crystal  system  theory  remark  N–N bond length [Å]  maximum harmonic wavenumber ν̃_max of the defect atoms, host held fixed [cm^-1]  mean Bader charge on those nitrogen atoms [e]
N2 molecule at an interstitial site in amorphous InGaZnO with an In:Ga:Zn ratio of 5:1:6  charge 0, as an N2 molecule, with N bonded to Zn at 2.49 Å, and N bonded to no metal  r²SCAN  a learned potential made the glass  1.096  2362  -0.04